DFT results

Formula  System  Theory  Remark  Core-level Cl 2p3/2 binding energy (from the Fermi level, calibrated to one measured line) [eV]
clean (100) facet of the cubic polymorph of TaN (distorted structure)  Cl atom (in ClMoO2; bonded to Mo) of the adsorbed product of the step MoO2Cl2 → MoO2Cl* + Cl*, surface coverage 0.65 nm⁻²  RPBE ΔSCF on r2SCAN+rVV10 geometries  its lab check passed, but had no case like this; the thin slab distorts; the surface is metastable, as it has a lower form; the program warned about the relaxation's electronic state; the slab is probably too thin, so it may be 0.4 eV off; the product may have lower forms  198.23